Sc6RhSb2 (space group P-62m, no. 189) was studied in r2SCAN, where its mean Bader basin volume (Sc) equals 13.8 Å³, its mean Bader basin volume (Rh) equals 39.0 Å³ and its mean Bader basin volume (Sb) equals 39.7 Å³.

PbCuVO4(OH) (space group Pnma, no. 62) was studied in HSE06, where its calculated least direct gap equals 3.69 eV and its calculated band gap with spin-orbit coupling equals 3.67 eV.

Within r2SCAN shifted to the HSE06 gap+SOC, BiAlSe3 (space group Ama2, no. 40) is found to have a calculated onset above band gap of 0.27 eV, an onset of direct absorption at 10 per μm of 2.13 eV, a direct absorption at 589 nm of 9.4 per μm and an efficiency of an ideal solar cell 0.5 μm thick by direct absorption of 20.6 %.

Within r2SCAN, Ba3Sc2O5I2 (space group I4/mmm, no. 139) is found to have a r2SCAN gap without the coupling of 4.07 eV.

Within r2SCAN, Ni4BP (space group C2/c, no. 15) is found to have a plasma frequency of 4.06 eV, a rms Fermi velocity of 3.56 ×10⁵ m/s, a resistivity times mean free path of 11.1 ×10⁻¹⁶ Ω m², a lowest plasma frequency of 3.73 eV, a highest plasma frequency of 4.57 eV and a resistivity times mean free path along best axis of 8.30 ×10⁻¹⁶ Ω m².

Ni5Ir4 (space group I4/mmm, no. 139) was studied in r2SCAN, where its sizes of spin moments (with spin-orbit coupling, Ir) equals 0.28 μB and its net spin moment (with spin-orbit coupling) equals 3.68 μB per formula unit.

Within r2SCAN+rVV10, KPuTeCl2 (space group Cmcm) is found to have a mean Bader charge (K) of 0.86 e, a mean Bader charge (Pu) of 1.77 e, a mean Bader charge (Te) of -1.11 e and a mean Bader charge (Cl) of -0.76 e.

Na2AgAlAs2 (space group Ibam, no. 72) was studied in r2SCAN, where its quadrupole coupling size (As) equals 22.0 MHz and its highest NQR line (As) equals 11.1 MHz.